First-principles data

Formula & Space group & System & Method & Remark & Result \\
\hline
MoGe & P2$_{1}$3 & fixed RuGe cell & GGA-PBE & without LO-TO splitting & maximum zone-center phonon frequency (no LO-TO splitting) 329 cm-1 \\
Fe$_{2}$Co$_{2}$PdNi$_{3}$ & Pmm2 & shear strain of +3% between the [100] and [010] directions & GGA-PBE & - & D(E) averaged from about 0.2 eV below to about 0.2 eV above E$_{F}$ 0.730 states/eV per atom; spin polarisation near the Fermi level -56.79 %; max. atomic spin moment m$_{s}$ 2.941 μ_B \\
Ti$_{3}$HfCAs$_{3}$ & R3m & - & GGA-PBE & - & formation energy from the elements -0.75 eV per atom \\
K$_{4}$CuNiF$_{8}$ & P4/mmm & - & PBE+U & - & formation energy from the elements -2.66 eV per atom \\